First-principles data

With r2SCAN meta-GGA, we obtain for FeIr3Al4 in I4/mmm a density of electronic states at εF of 0.17 per eV per atom.
With r2SCAN meta-GGA, we obtain for K3Na2TlF9 in P-3m1 a density of electronic states at εF of 0.69 per eV per atom.